transition-state theory on optB88-vdW//r2SCAN+rVV10 predicts that the reaction Hf(MeCp)2Me(OMe) → C14H19HfO* + H* (by C-H scission, with the H going to the surface's N; Hf(MeCp)2Me(OMe) = methoxo(methyl)bis(methylcyclopentadienyl)hafnium) on clean TiN(100) surface (1.16 nm² cell, gas at 10 Pa) (remark: r2SCAN+rVV10 missed its lab check on sticking probabilities; with estimated vibrations) has a log10 of the rate constant of the reaction from the adsorbed state in s⁻¹ (250 °C) of 2.4. CCSD(T)//ωB97X-D3(BJ) predicts that the dipolar dissociation (DD) channel e⁻ + VBr2 → Br⁻ + [VBr]⁺ + e⁻ (gas phase) (remark: not checked against measurements) has a thermochemical threshold energy at 0 K of 8.36 eV. HSE06 on r2SCAN+rVV10 geometries predicts that P42/nmc tetragonal HfO2, Mg on 3.12% of cation sites, compensating O vacancies on 1.56% of O sites (clamped to the polar phase's (111) plane at 0% biaxial strain, in its own lowest orientation, one quasi-random Hf31MgO63 cell) (remark: not checked against measurements; the tetragonal cell is distorted, and is tetragonal only on average) has a calculated band gap (counting any defect levels) of 6.02 eV. LC-ωPBE-D3(BJ)/SMD//B3LYP-D4 predicts that the aqueous cleavage of the Si-O bond of Si(CH3)3-OSi(OH)3 (a cluster model of a silylated oxide or low-k film) by acetic acid (3 further explicit waters, etchant at 1 mol/L, associative path) (remark: this method missed its lab check; the change with temperature is unreliable) has a log10 of the Eyring rate per bond in s⁻¹ (80 °C, 1 mol/L of etchant) of -6.9. LAK on r2SCAN geometries predicts that an In atom (bonded to 6 O; 3.53 Å from the defect) at interstitial H (charge +1; as a hydroxyl; nearest metals Ga at 2.4 Å, In at 2.7 Å, Ga at 2.8 Å, In at 2.9 Å and In at 3.1 Å) in non-crystalline In-Ga oxide of metal composition In:Ga = 1:1 (remark: such values missed their lab check, which had only other elements; a learned potential made the glass; includes a lasting rearrangement of the glass) has a quadrupole coupling C_Q of ¹¹⁵In of -206 MHz. transition-state theory on ωB97M-V//r2SCAN+rVV10 predicts that the reaction GeH2(g) + Cl* → GeH2Cl* (insertion in a surface bond) at a surface Si atom on Si(110)-Cl surface (1.25 nm² cell) (remark: not checked against measurements; includes the strain of a crowded layer) has a log10 of the rate of crossing the barrier in s⁻¹ (from the gas at 1 Torr, per free site, 400 °C) of -2.1, a log10 of the rate of crossing the barrier in s⁻¹ (from the gas at 1 Torr, per free site, 600 °C) of -1.3, a log10 of the rate of crossing the barrier in s⁻¹ (from the gas at 1 Torr, per free site, 800 °C) of -0.8, a log10 of the rate of crossing the barrier in s⁻¹ (from the gas at 1 Torr, per free site, 1000 °C) of -0.4, a log10 of the rate constant of crossing the barrier in s⁻¹ (from the adsorbed state, 400 °C) of 5.2 and a log10 of the rate constant of crossing the barrier in s⁻¹ (from the adsorbed state, 600 °C) of 6.5. r2SCAN-D4//PBE0-D3(BJ) gives the gas-phase reaction cyclo[CH(CH2CH3)CH2CH2CH2CH2CH2] → cyclo[CH2CH2CH2CH2CH2CH] + C2H5 a reaction enthalpy at 298 K of 321.6 kJ/mol. ωB97M-V//ωB97X-D3(BJ) predicts that the electron-attachment-induced cleavage of vapor-phase RhO(OH)2 into neutral Rh(OH)2 and the atomic oxygen anion (remark: not checked against measurements; unsure, as CCSD(T) disagrees) has a thermochemical threshold energy at 0 K of 2.02 eV. HSE06 + transition-state theory with r2SCAN prefactors gives vacant O site in amorphous In–Ga–Zn oxide (In:Ga:Zn = 1:3:2) (168-atom sample no. 2) (remark: a learned potential made the glass; not checked against measurements) an activation energy of the defect's diffusivity (charge +2, 100 to 400 °C) of 1.96 eV and a log10 of the diffusivity's Arrhenius prefactor in cm²/s (charge +2, 100 to 400 °C) of -0.8. r2SCAN+rVV10 predicts that one H2 molecule in glassy Ga2O3 (at one cell's lowest site, centred 2.44 Å from the nearest atom of the undisturbed glass, closest contact H to O 2.29 Å, at rest) (remark: a learned potential made the glass; for the intact gas, which may also react with the glass) has a harmonic wavenumber of the guest with the glass held still (highest mode) of 4320 cm-1, a harmonic wavenumber of the guest with the glass held still (2nd highest mode) of 510 cm-1, a harmonic wavenumber of the guest with the glass held still (3rd highest mode) of 430 cm-1, a harmonic wavenumber of the guest with the glass held still (4th highest mode) of 370 cm-1, a harmonic wavenumber of the guest with the glass held still (5th highest mode) of 360 cm-1 and a harmonic wavenumber of the guest with the glass held still (6th highest mode) of 200 cm-1. r²SCAN predicts that a Ga atom (bonded to 4 O; 2.45 Å from the defect) at an O vacancy holding two H (charge +2; as one H on metal and a hydroxyl; the missing O was bonded to 2 In and 1 Ga; nearest metals Ga at 1.7 Å, In at 2.0 Å, In at 2.4 Å, Ga at 3.3 Å and Zn at 3.8 Å) in amorphous InGaZnO4 of low density (4.75 g/cm³) (remark: such values missed their lab check; a learned potential made the glass) has a quadrupole coupling C_Q of ⁷¹Ga of 14.3 MHz and a field-gradient asymmetry η of 0.42. transition-state theory with Eckart tunneling on r2SCAN-D4//ωB97X-D3(BJ) gives the bimolecular gas-phase exchange SnCl4 + Al(CH3)3 → Sn(CH3)Cl3 + Al(CH3)2Cl (remark: not checked against measurements; overstated, as the saddle lies below the reactants) a log10 of the rate constant in cm³ molecule⁻¹ s⁻¹ (100 °C, high-pressure limit) of -14.1, a log10 of the rate constant in cm³ molecule⁻¹ s⁻¹ (200 °C, high-pressure limit) of -14.2, a log10 of the rate constant in cm³ molecule⁻¹ s⁻¹ (300 °C, high-pressure limit) of -14.3 and a log10 of the rate constant in cm³ molecule⁻¹ s⁻¹ (400 °C, high-pressure limit) of -14.2.